Simulation summary

With r2SCAN+rVV10, we obtain for NaSe (P63/mmc, hexagonal) a calculated band gap of 0.80 eV.